Ba<sub>2</sub>TiRuO<sub>6</sub> [P4/mmm], +1.5% biaxial strain in the (100) plane, other dimensions held by rSCAN -> near-Fermi-level density of states (DOS, window half-width ≈ 0.2 eV) 0.426 states/eV per atom
Nb<sub>3</sub>MoO<sub>6</sub> [R3] by PBEsol -> near-Fermi-level density of states (DOS, window half-width ≈ 0.2 eV) 0.626 states/eV per atom
ZnAg<sub>2</sub>Sn [Fm-3m] by LDA -> near-Fermi-level density of states (DOS, window half-width ≈ 0.2 eV) 0.328 states/eV per atom, Fermi velocity averaged over the Fermi surface 10.96 10⁵ m/s
alpha-NiS [P63/mmc] by r2SCAN -> near-Fermi-level density of states (DOS, window half-width ≈ 0.2 eV) 0.631 states/eV per atom, Fermi velocity averaged over the Fermi surface 3.467 10⁵ m/s